Crystal	Symmetry	System	Method	Resistivity from phonons at 300 K (in the basal plane) [μΩ cm]	Resistivity from phonons at 300 K (along c) [μΩ cm]	Electron-phonon coupling constant λ	Electrons' mean free path at 300 K [nm]
MoNi2Cu	P4/mmm	on the lattice of MoPt2Cu	r2SCAN	22.46	20.79	0.399	5.362